Computed values

Crystal  Space group  Functional  Mean density of states in a window of roughly ±0.2 eV centred on EF [states/eV per atom]  Hill shear modulus [GPa]  Young's modulus (Voigt–Reuss–Hill average) [GPa]  C11 [GPa]  C12 [GPa]  C13 [GPa]
NiRu6Al  P4/mmm, tetragonal  DFT (PBEsol)  1.252  125.3  328.5  404.7  239.3  226.8